Simulation summary

[HSE06] diamond cubic Si, substitutional yttrium impurity, charge 0, spin 1/2, about C1 symmetry, nucleus: Si with 4 Si at 2.36 to 2.37 Å, 3.07 Å from the atom with the most spin, mean of 2 alike (remark: sensitive to the k-mesh): net spin on the atom (in its Voronoi cell) = 0.026 electrons, net s spin on the atom (in its PAW sphere) = 0.004 electrons, net p spin on the atom (in its PAW sphere) = 0.001 electrons, net d spin on the atom (in its PAW sphere) = 0.004 electrons
[DD-PBE0 on HSE06 geometries] β-Si3N4, phosphorus replacing silicon, charge -2, spin 1/2, about C1 symmetry, nucleus: Si with 4 N at 1.73 to 1.74 Å, 5.55 Å from the atom with the most spin (remark: this charge is never the stable one): net spin on the atom (in its Voronoi cell) = 0.001 electrons